optB88-vdW on rev-vdW-DF2 geometries run on bare Al(111), ordered monolayer of the thiol C11H24OS (R-SH → RS* + ½ H2, R = 11-hydroxyundecyl), 4.15 molecules per nm², 2 per cell (remark: not checked against measurements; noisy by about 0.05 eV) finished: substrate work function before coating = 4.21 eV
optB88-vdW on rev-vdW-DF2 geometries run on bare Ir(111) surface, ordered monolayer of the phosphonic acid C6H6F9O3P (R-PO(OH)2 → RPO3H* + ½ H2, R = 1H,1H,2H,2H-perfluorohexyl), 2.62 molecules per nm², 1 per cell (remark: not checked against measurements; noisy by about 0.05 eV) finished: substrate work function before coating = 5.77 eV